Simulation summary

At the r²SCAN level, rhombohedral Rh4PdPt2 (space group R-3m) shows an intraband plasma frequency of 7.23 eV, an rms Fermi velocity ⟨v_F²⟩^(1/2) of 4.49 ×10⁵ m/s, a product of resistivity and mean free path of 4.65 ×10⁻¹⁶ Ω m², a lowest free-carrier plasma energy of 6.40 eV, a ħω_p (max) of 7.61 eV and a resistivity × MFP along the best axis of 4.13 ×10⁻¹⁶ Ω m². At the r²SCAN level, Ti2NbSi6 (space group C222) shows an intraband plasma frequency of 4.40 eV, an rms Fermi velocity ⟨v_F²⟩^(1/2) of 6.19 ×10⁵ m/s, a product of resistivity and mean free path of 16.8 ×10⁻¹⁶ Ω m², a lowest free-carrier plasma energy of 3.98 eV, a ħω_p (max) of 4.60 eV and a resistivity × MFP along the best axis of 14.6 ×10⁻¹⁶ Ω m².